Simulation summary

PtSn3S4Se2Te2 in Cm by DFT-LDA (remark: doubtful: it includes the strain energy of another functional's geometry) -> excess enthalpy over a mechanical mixture of Pm Pt2S2SeTe and Pm Sn2S2SeTe -20.63 meV per atom